ωB97M-V//ωB97X-D3(BJ) predicts that gaseous GaCl3(C2H4) (name: trichloro(ethylene)gallium) (remark: DFT may falsely share the charge between the ion's pieces) has a cation ΔE_relax (neutral geometry → loosely bound fragments) of -1.24 eV.
ωB97M-V//ωB97X-D3(BJ) gives gaseous W(CO)5(PH3) (name: pentacarbonyl(phosphine)tungsten) a change in cation energy upon geometry optimization from the neutral structure of -0.25 eV.
ωB97M-V//ωB97X-D3(BJ) gives gaseous Si(NMe2)2(NEtMe) (name: bis(dimethylamido)(ethylmethylamido)silicon) a change in cation energy upon geometry optimization from the neutral structure of -1.47 eV and a change in anion energy upon geometry optimization from the neutral structure of -0.92 eV.
ωB97M-V//ωB97X-D3(BJ) predicts that gaseous MnO2Cl (name: chlorodioxomanganese) (remark: a ground state's spin is unsure; spin-contaminated) has a change in cation energy upon geometry optimization from the neutral structure of -0.16 eV.
ωB97M-V//ωB97X-D3(BJ) predicts that gaseous ZnH(NEt2) (name: (diethylamido)hydridozinc) has a change in cation energy upon geometry optimization from the neutral structure of -0.17 eV.
ωB97M-V//ωB97X-D3(BJ) predicts that gaseous Rh(NH3) (name: amminerhodium) has a change in cation energy upon geometry optimization from the neutral structure of -0.02 eV.
ωB97M-V//ωB97X-D3(BJ) gives gaseous SiEt(OMe) (name: ethyl(methoxo)silicon) a change in cation energy upon geometry optimization from the neutral structure of -0.43 eV.
ωB97M-V//ωB97X-D3(BJ) predicts that gaseous NiBr (name: nickel monobromide) (remark: a ground state's spin is unsure) has a change in cation energy upon geometry optimization from the neutral structure of -0.03 eV and a change in anion energy upon geometry optimization from the neutral structure of -0.07 eV.
ωB97M-V//ωB97X-D3(BJ) gives gaseous RhF2Cl (name: chlorodifluororhodium) a change in cation energy upon geometry optimization from the neutral structure of -0.08 eV.
ωB97M-V//ωB97X-D3(BJ) predicts that gaseous OsOCl3 (name: trichlorooxoosmium) has a change in cation energy upon geometry optimization from the neutral structure of -0.29 eV and a change in anion energy upon geometry optimization from the neutral structure of -0.33 eV.
ωB97M-V//ωB97X-D3(BJ) gives gaseous HfCl2(OH) (name: dichloro(hydroxo)hafnium) a change in cation energy upon geometry optimization from the neutral structure of -0.25 eV and a change in anion energy upon geometry optimization from the neutral structure of -0.11 eV.
ωB97M-V//ωB97X-D3(BJ) predicts that gaseous SiI(OMe)2 (name: iododimethoxosilicon) has a change in cation energy upon geometry optimization from the neutral structure of -1.35 eV and a change in anion energy upon geometry optimization from the neutral structure of -1.14 eV.
ωB97M-V//ωB97X-D3(BJ) predicts that gaseous GaMe2(OH) (name: hydroxodimethylgallium) has a change in cation energy upon geometry optimization from the neutral structure of -0.79 eV.
ωB97M-V//ωB97X-D3(BJ) predicts that gaseous InH(OMe) (name: hydrido(methoxo)indium) has a change in cation energy upon geometry optimization from the neutral structure of -1.06 eV and a change in anion energy upon geometry optimization from the neutral structure of -0.44 eV.
ωB97M-V//ωB97X-D3(BJ) predicts that gaseous HfF3(NH3) (name: amminetrifluorohafnium) has a change in cation energy upon geometry optimization from the neutral structure of -1.13 eV and a change in anion energy upon geometry optimization from the neutral structure of -0.15 eV.
ωB97M-V//ωB97X-D3(BJ) gives gaseous 1-C4F8 (name: octafluoro-1-butene) a change in cation energy upon geometry optimization from the neutral structure of -0.57 eV.
ωB97M-V//ωB97X-D3(BJ) gives gaseous Mo(CO)(NH3) (name: ammine(carbonyl)molybdenum) a change in cation energy upon geometry optimization from the neutral structure of -0.38 eV.
ωB97M-V//ωB97X-D3(BJ) predicts that gaseous SiBr(NMe2) (name: bromo(dimethylamido)silicon) has a change in cation energy upon geometry optimization from the neutral structure of -0.48 eV.
ωB97M-V//ωB97X-D3(BJ) predicts that gaseous RuFCl3 (name: trichlorofluororuthenium) (remark: a ground state's spin is unsure) has a change in cation energy upon geometry optimization from the neutral structure of -0.12 eV and a change in anion energy upon geometry optimization from the neutral structure of -1.46 eV.
ωB97M-V//ωB97X-D3(BJ) gives gaseous AsH2Et (name: ethylarsine) a change in cation energy upon geometry optimization from the neutral structure of -0.58 eV.
ωB97M-V//ωB97X-D3(BJ) gives gaseous SiF3(OPh) (name: trifluoro(phenoxy)silane) a change in cation energy upon geometry optimization from the neutral structure of -0.38 eV.
ωB97M-V//ωB97X-D3(BJ) predicts that gaseous AgF2 (name: silver difluoride) (remark: a ground state's spin is unsure) has a change in cation energy upon geometry optimization from the neutral structure of -0.21 eV.
ωB97M-V//ωB97X-D3(BJ) gives gaseous Ta(NtBu)(NEt2) (name: (tert-butylimido)(diethylamido)tantalum) a ΔE_relax (cation, neutral geometry → rearranged cation geometry) of -0.31 eV and a change in anion energy upon geometry optimization from the neutral structure of -0.29 eV.
ωB97M-V//ωB97X-D3(BJ) predicts that gaseous AlCpMe2 (name: (cyclopentadienyl)dimethylaluminium) has a change in cation energy upon geometry optimization from the neutral structure of -0.19 eV.